DFT results

compound	symmetry	system	functional	distance from the N atom to its nearest neighbour, Si (charge +1) [Å]	distance from the N atom to its nearest neighbour, Si (charge 0) [Å]	distance from the N atom to its nearest neighbour, Si (charge -1) [Å]
diamond cubic elemental silicon	Fd$\bar{3}$m, no. 227	N$_{\mathrm{i}}$	DD-RSH-CAM	1.70	1.72	1.64